- TiZrHf₂O₈ (Cmm2, #35), biaxial ε∥ = +1.2%, (001) plane: r2SCAN+rVV10 mean atomic volume 12 Å³/atom
- TaGaBa₂O₆ (Fm-3m, #225): MACE-MPA-0+D3(BJ) (machine-learned potential) G_VRH 85.20 GPa, modulus of elasticity (Hill average) 216.0 GPa, elastic tensor component C11 234.8 GPa, elastic tensor component C12 114.7 GPa, elastic tensor component C44 107.7 GPa, isotropic Poisson ratio (VRH) 0.267
- KCsSb₂SSe₃ (P1, #1), biaxial ε∥ = -2.25%, (001) plane: r2SCAN+D3(BJ)-ATM relative permittivity εr (electronic contribution, averaged over directions) 5.294, mean long-wavelength refractive index 2.301
- LaZn2Ge2 (P-3m1): MACE-MPA-0 (machine-learned potential) (remark: without LO-TO splitting) ω_max(Γ) 155 cm⁻¹
- ordered KCl₀.₅Br₀.₅ (R-3m, #166): PBEsol lowest zone-center optical phonon frequency (negative if imaginary) 85.21 cm⁻¹, relative permittivity εr (electronic contribution, averaged over directions) 2.508, mean long-wavelength refractive index 1.584, Δn (ne − no) -0.003
- CuPt₂Y (P4/mmm, #123), lattice parameters set to YPt₂Pd values: HISS (remark: without LO-TO splitting) ω_max(Γ) 205 cm⁻¹
- Sn₂Pb₂SSe₃ (Pmm2, #25), +0.75% strain applied along the [010] axis: PET-OMat-S (machine-learned potential) (remark: without LO-TO splitting) ω_max(Γ) 183 cm⁻¹
- AuAg₂K₃F₆ (C2/m, #12): r²SCAN relative permittivity εr (electronic contribution, averaged over directions) 2.542, mean long-wavelength refractive index 1.594